Calculated properties

| compound | symmetry | case | lab value | functional | E$_{form}$ [eV per atom] |
|---|---|---|---|---|---|
| orthorhombic tin(II) tungstate | - | - | SnWO4 (phase not stated): formation enthalpy = -1163 kJ/mol (298 K) | r2SCAN | -2.03 |
| Si2 Ta3 | P4/mbm | - | - | r2SCAN | -0.60 |
| BaBiSb | P21/m | - | - | r2SCAN+rVV10 | -0.86 |
| Bi8Te3 | R-3m | - | - | r2SCAN+D4 | -0.12 |
| As1 Nb1 Ni1 | Pnma | - | - | r2SCAN | -0.59 |
| Be1 O2 Zn1 | I-42d | - | - | r2SCAN+rVV10 | -2.31 |
| N5 Sc6 | C2/m | - | - | r2SCAN | -2.00 |
| orthorhombic MnCoSi | Pnma | - | - | r2SCAN | -0.46 |
| Ba5Ga5Sn | P-6m2 | - | - | r2SCAN | -0.60 |
| manganese tetraboride | P2$_1$/c | spin-paired calculation | - | r2SCAN | -0.23 |
| Bi1 N1 Nd2 | P4/nmm | - | - | r2SCAN+rVV10 | -1.43 |
| Ba1 Ga4 O7 | C2/c | - | - | r2SCAN | -2.29 |
| Mg1 Nb16 O32 Sr7 | Cm | - | - | r2SCANh | -2.87 |
| O6 Pd1 V2 | C2/c | - | - | r2SCAN | -2.05 |
| AuIn | Pnma | - | AuIn (phase not stated): formation enthalpy = -10.8 kcal/mol (298.15 K) | r2SCAN | -0.26 |
| As4 Se3 Te3 | Cm | - | - | optB86b-vdW | -0.08 |
| B1 Nb2 | I4/mcm | - | - | r2SCAN | -0.51 |
| As1 Pt5 Zr1 | P4/mmm | - | - | r2SCAN | -0.76 |
| Cr4SiS8 | F-43m | - | - | r2SCAN | -0.93 |
| Rh1 Zn1 Zr1 | Cmcm | - | - | r2SCAN | -0.73 |
| Ge1 Rh2 | Pnma | - | - | r2SCANh | -0.56 |
| Hg4 S2 Se1 Te1 | I-42m | - | - | HSEsol | -0.26 |
| As1 Bi1 In2 | P-4m2 | - | - | r2SCAN+rVV10 | -0.15 |
| Mn2 Na2 S3 | C2/c | - | - | r2SCAN+rVV10 | -1.24 |
| CaRh4P3 | P4/mmm | - | - | r2SCAN | -1.00 |
| P1 Sb1 Sn1 Zn1 | Cc | - | - | HSE06 | -0.17 |
| Zn2TaN3 | Cmc21 | - | - | r2SCANh | -0.71 |
| Cs2Pd(BrO3)6 | R-3 | - | - | r2SCAN | -0.15 |
| Hf3 O32 Sr24 Tc1 | Pm-3m | - | - | HSEsol | -2.97 |
| As1 Fe4 Ni15 | P4/mmm | - | - | r2SCAN | -0.13 |
| Ba2NiSi3 | P-62m | - | - | r2SCAN | -0.55 |
| Sr12Ga14O33 | I-4 | - | - | r2SCAN | -2.53 |